PBEsol gives a neutral Ag vacancy in Ca3Ag2Zn (space group Cmmm) (24-atom cell, from the pure elements) a defect formation energy of 0.74 eV. PBEsol gives CaLa<sub>4</sub>Te<sub>5</sub> (space group I4/mmm, no. 139) a bulk modulus of 57 GPa.